First-principles data

We ran PBEsol on ZrPd5 [F-43m] and found that its density is 10.87 g/cm³, its mean distance to the nearest neighbour is 2.706 Å, its lattice constant a is 7.249 Å and its mean distance from the Pd site to its first shell of neighbours is 2.753 Å. When HfPtSi [F-43m] (+3% [001] uniaxial strain) is calculated with PBE, the density is 11.62 g/cm³, the mean distance to the nearest neighbour is 2.653 Å, the shortest distance from Si to its first shell of neighbours is 2.653 Å, the longest distance from Si to its first shell of neighbours is 2.653 Å and the mean transverse strain is -1.069 %. When Pd6ZnBBi [P-6] is calculated with r²SCAN, the density is 11.32 g/cm³, the mean distance to the nearest neighbour is 2.436 Å, the lattice constant a is 7.095 Å, the lattice constant c is 3.108 Å and the mean distance from the Zn site to its 11 nearest neighbours is 2.729 Å. We ran PBEsol on Mo4Al2CN [P-3m1] and found that its density is 7.455 g/cm³, its mean distance to the nearest neighbour is 2.271 Å, its lattice constant a is 2.956 Å, its lattice constant c is 13.65 Å and its mean distance from the Mo site to its 3 nearest neighbours is 2.105 Å. We ran PBE on Nb2O5 [Pbam] and found that its density is 3.578 g/cm³, its mean distance to the nearest neighbour is 1.843 Å, its lattice constant a is 5.707 Å, its lattice constant b is 12.09 Å and its lattice constant c is 3.574 Å. In experiments on Nb2O5 (phase not stated), the density is 4.47 g/cm³ (theoretical (fully dense)). We ran r²SCAN on YGa3 [Pm-3m] and found that its density is 6.465 g/cm³, its mean distance to the nearest neighbour is 3.002 Å, its lattice constant a is 4.246 Å and its mean distance from the Y site to its 12 nearest neighbours is 3.002 Å. We ran LDA on CsLuNiO3 [Imm2] and found that its density is 8.300 g/cm³, its mean distance to the nearest neighbour is 2.037 Å, its lattice constant a is 3.603 Å, its lattice constant b is 3.825 Å, its lattice constant c is 12.04 Å and its mean distance from the Ni site to its 4 nearest neighbours is 1.976 Å. We ran PBE on CsCl-type RbF and found that its density is 4.207 g/cm³, its mean distance to the nearest neighbour is 2.992 Å, its lattice constant a is 3.455 Å and its shortest distance from Rb to another atom is 2.992 Å. In the lab, RbF (NaCl structure, Fm-3m) shows a density of 3.8665 g/cm³. When ScAlS2Se [P2/m] is calculated with PBEsol, the density is 3.339 g/cm³, the mean distance to the nearest neighbour is 2.435 Å, the lattice constant a is 3.927 Å, the lattice constant b is 3.465 Å, the lattice constant c is 7.971 Å and the β of the conventional cell is 99.62 °. When VSeTe [P-6m2] is calculated with PBE+D3(BJ), the density is 6.687 g/cm³, the mean distance to the nearest neighbour is 2.584 Å, the lattice constant a is 3.402 Å, the lattice constant c is 12.76 Å and the mean distance from the V site to its 6 nearest neighbours is 2.584 Å. We ran PBEsol on CsGeBrI2 [Pmm2] and found that its density is 4.658 g/cm³, its mean distance to the nearest neighbour is 2.974 Å, its lattice constant a is 5.816 Å, its lattice constant b is 8.075 Å, its lattice constant c is 8.186 Å and its mean distance from the Br site to its first shell of neighbours is 2.563 Å. When Nb3SnS8 [P-4m2] is calculated with PBE, the density is 4.578 g/cm³, the mean distance to the nearest neighbour is 2.497 Å, the lattice constant a is 4.293 Å, the lattice constant c is 12.87 Å and the mean distance from the Nb site to its 4 nearest neighbours is 2.468 Å.